DFT results

| Compound | System | Functional | Remark | ⁶⁷Zn NQCC (C_Q) [MHz] |
|---|---|---|---|---|
| amorphous ternary oxide containing gallium and zinc in a mole ratio of 1 to 5 | Zn atom (bonded to 3 O; to 4 O without the defect; 2.74 Å from the defect) at an O vacancy holding one H (charge +1; as H on metal; the missing O was bonded to 1 Ga and 3 Zn; nearest metals Ga at 1.8 Å, Zn at 2.0 Å, Zn at 2.5 Å, Zn at 2.7 Å and Ga at 3.2 Å) | LAK on r²SCAN geometries | such values missed their lab check; a learned potential made the glass | 44.8 |